DFT results

Mo(CH2CHCHCH2)3* + O* → Mo(CH2CHCHCH2)2(CH2CHCCH2)* + OH* on Mo(110) (9.1 O/nm² precoverage), surface cell area 1.75 nm² / optB88-vdW//rev-vdW-DF2 (remark: the same calculation in rev-vdW-DF2 missed its lab check on clean surfaces' barriers) / E_a relative to separately adsorbed reactants: 1.36 eV
RhCl(CO)2* + Si* → Rh(CO)2* + SiCl* on Rh(211) (3.7 Si/nm² precoverage), surface cell area 1.07 nm² / optB88-vdW//rev-vdW-DF2 (remark: the same calculation in rev-vdW-DF2 missed its lab check on clean surfaces' barriers; a bond is so stretched that an adsorbate may be little more than its pieces; a ligand is bound by another atom than usual; an adsorbed state may be short-lived; it may split as it lands) / E_a relative to separately adsorbed reactants: 0.54 eV
reaction Ru(dmbd)(CO)3* + O* → Ru(CH3C(CH)C(CH2)CH3)(CO)3* + OH* on Ru(10-15) precovered with 5.9 O per nm², 1.69 nm² cell, dmbd: 2,3-dimethylbutadiene / r²SCAN+rVV10//rev-vdW-DF2 (remark: the same calculation in rev-vdW-DF2 missed its lab check on clean surfaces' barriers; the layer rearranges into a higher form than its reference, and a lower one may exist; the search may have missed a lower arrangement of the layer; only an estimate, as no saddle converged) / E_a relative to separately adsorbed reactants: 1.85 eV
reaction Cu(P(CH3)3)(Cp)* + H* → Cu(P(CH3)3)* + CpH* on Al/Cu-terminated η2-CuAl(001) (axes b < c < a) / r²SCAN+rVV10//rev-vdW-DF2 (remark: the same calculation in rev-vdW-DF2 missed its lab check; the saddle is only one stage's, and another may be higher; DFT didn't follow the whole path) / E_a relative to separately adsorbed reactants: 0.71 eV